{"compound": "amorphous SiO2 with 4.1 OH/nm²", "system": "reaction O-H* + MoO2Cl2 → O-MoO2Cl* + HCl at a full inhibitor layer of (3-aminopropyl)triethoxysilane (bound by APTES + H* → SiC7H18NO2* + C2H6O; 1.4 per nm²), less one molecule per cell,, 1.45 nm² slab cell, gas phase at 10 Pa", "method": "transition-state theory on optB88-vdW//r²SCAN+rVV10", "remark": "not checked against measurements; one patch of a glass that a learned potential made; the slab has a lower form; with estimated vibrations", "Arrhenius activation energy for reaction from the adsorbed state (400 °C) [eV]": 1.26, "base-10 logarithm of the unimolecular rate constant from the adsorbed state in s⁻¹ at 400 °C": 3.8, "log10 of the reverse rate constant in s⁻¹ at 400 °C": 8.1, "log10 of the reactive sticking probability at 400 °C": -5.5}
{"compound": "Ti5Si3 (pentatitanium trisilicide)", "space_group": "P63/mcm, No. 193", "system": "(0001) surface, outer planes as cut: Ti2/Ti3Si3/Ti2/Ti3Si3 at depths of 0.0/1.3/2.6/3.8 Å", "method": "optB88-vdW//rev-vdW-DF2", "remark": "not checked against measurements", "WF [eV]": 3.26, "lab value": "Ti5Si3 (P63/mcm): work function 3.71 eV"}
{"compound": "amorphous In-Ga-Zn oxide (In:Ga:Zn = 5:1:6)", "system": "O atom (bonded to 1 In, 1 Ga and 1 Zn; 3.48 Å from the defect) at interstitial H (charge +1; as a hydroxyl; nearest metals Zn at 2.5 Å, Zn at 2.6 Å, In at 2.7 Å, In at 3.0 Å and Zn at 3.3 Å)", "method": "r²SCAN", "remark": "such values missed their lab check; a learned potential made the glass", "C_Q (e²qQ/h) of ¹⁷O [MHz]": 3.69, "electric field gradient asymmetry parameter": 0.34}
{"compound": "4H-SiC", "space_group": "P63mc", "system": "Ge on Si's site next to a vacancy of C, 4H polytype, charge -1, spin 1/2, on the hexagonal site of C and the hexagonal site of Si, about C1 symmetry", "method": "HSE", "spin population summed over all C atoms [electrons]": 0.30, "spin population summed over all Ge atoms [electrons]": 0.09, "spin population summed over all Si atoms [electrons]": 0.61}
{"compound": "GaSb", "space_group": "F-43m", "system": "antiphase boundary on (110), under 3% tensile strain along the plane's normal, counting the work against that constant stress", "method": "LDA on r²SCAN geometries", "remark": "not checked against measurements", "fault energy per unit area [mJ/m²]": 172}
{"compound": "Mo3Al intermetallic", "space_group": "Pm-3n, No. 223", "system": "F interstitial (F_{i})", "method": "r²SCAN", "remark": "not checked against measurements", "E_f − E_f,min for F sites, Mo-rich limit bounded by zero native defect formation energy [eV]": 0.48, "E_f − E_f,min for F sites, Al-rich limit bounded by zero native defect formation energy [eV]": 0.14, "relative formation energy of F (most stable site = 0) at chemical potentials midway between the two limits [eV]": 0.00}
{"compound": "splitting of a free CFCl2I molecule into neutral CFCl2 and I fragments", "method": "PBE0-D3(BJ)//ωB97X-D3(BJ)", "remark": "not checked against measurements", "bond dissociation energy at 0 K [eV]": 1.77}
{"compound": "native copper oxide modeled as Cu2O(100) with 5.6 bridging OH nm⁻²", "system": "reaction O-H* + HfCl4 → O-HfCl3* + HCl at a full inhibitor layer of butylphosphonic acid (bound by BuPO3H2 + OH* → PC4H10O3* + H2O; 5.6 per nm²), less one molecule per cell,, A = 1.43 nm² per cell", "method": "HSE06-D3(BJ)//r²SCAN+rVV10", "remark": "not checked against measurements; from a constrained structure, not a true saddle; the reference layer relaxed to a lower form; the true top may be higher", "ΔE‡ relative to the separated reactants [eV]": 0.68, "activation barrier from the adsorbed state [eV]": 1.28, "TS energy on the inhibited surface relative to that on the uninhibited surface, each at its best site [eV]": 1.60}
{"compound": "clean RuAl(110) surface after uptake of 23.9 F atoms/nm²", "system": "reaction 1/2 F2(g) → F(surface), surface area of 1.00 nm² per cell", "method": "rev-vdW-DF2//r²SCAN+rVV10", "remark": "r2SCAN+rVV10 missed its lab check; a rebuilt layer, which a real surface needn't reach; r2SCAN+rVV10's magnetism here may be an artefact", "cumulative average reaction energy up to this coverage, starting from zero [eV]": -3.99, "coverage-averaged reaction energy, 16.0 nm⁻² → this coverage [eV]": -3.92}
{"compound": "splitting of CCHCHC(C)O* into co-products CHCHC* and CCO* on the (211) face of rhodium", "method": "optB88-vdW//rev-vdW-DF2", "remark": "not checked against measurements", "energy of reaction with all species adsorbed separately [eV]": -0.05}
{"compound": "isolated system of one neutral oxygen atom and one neutral xenon atom", "system": "lowest state found, E(AB) − E(A) − E(B)", "method": "scalar-relativistic CCSD(T)", "remark": "not checked against measurements", "interaction potential at an internuclear distance of 1.1 Å [eV]": 43.77, "interaction potential at an internuclear distance of 1.2 Å [eV]": 25.55, "interaction potential at an internuclear distance of 1.3 Å [eV]": 14.56, "interaction potential at an internuclear distance of 1.4 Å [eV]": 8.066, "interaction potential at an internuclear distance of 1.5 Å [eV]": 4.313, "interaction potential at an internuclear distance of 1.6 Å [eV]": 2.222}
{"compound": "the reaction RuH2(PF3)4(g) + O3(g) → Ru(s) + 4 PF3(g) + O2(g) + H2O(g)", "method": "CCSD(T) with measured sublimation enthalpies", "enthalpy of reaction at 298 K [eV]": -1.72}
{"compound": "reaction MoF6(g) + 3 H2O(g) → Mo(s) + 3/2 O2(g) + 6 HF(g)", "method": "r²SCAN+rVV10//rev-vdW-DF2", "remark": "this method missed its lab check, putting depositions too far uphill", "reaction energy (electronic) [eV]": 8.99, "Gibbs free energy of reaction at 200 °C and 1 bar partial pressure of each gas [eV]": 6.48, "Gibbs free energy of reaction at 300 °C and 1 bar partial pressure of each gas [eV]": 6.00, "Gibbs free energy of reaction at 400 °C and 1 bar partial pressure of each gas [eV]": 5.52}
{"compound": "anatase (titanium(IV) oxide)", "system": "Ru on the Ti site (RuTi), μi = μi(pure element) for every species", "method": "HSE", "remark": "a hybrid suits this metal reservoir poorly; not checked against measurements", "formation energy in the 0 charge state with the Fermi level at the valence band maximum [eV]": 7.28, "formation energy in the -1 charge state with the Fermi level at the valence band maximum [eV]": 10.32, "formation energy in the -2 charge state with the Fermi level at the valence band maximum [eV]": 14.00}
{"compound": "gaseous SiMe2F", "system": "name: fluorodimethylsilicon", "method": "r²SCAN-D4//ωB97X-D3(BJ)", "remark": "this method's mean absolute error is over its lab check's limit", "EA_adiab [eV]": 0.95}
{"compound": "HCHO adsorbed on Ir(111), with a quarter layer of O in fcc hollows (2×2)", "system": "coverage 0.98 per nm², reacted: split into CHO (on Ir and O) and H (on Ir), 1 C-H bond opened", "method": "RPBE", "remark": "not checked against measurements; other products may be lower", "reactive chemisorption energy, gas-phase reference (negative = exothermic) [eV]": -1.54}